Simulation summary

BaTeO4 (space group P21/c), (001) surface, 6.8 Å film
functional: sX-LDA
electron affinity: 2.56 eV

TaWCr$_{2}$ (space group Fm$\bar{3}$m), (110) surface, 4.3 Å slab
functional: HSE03+SOC
density of states within about 0.2 eV of the Fermi level: 0.718 states/eV per atom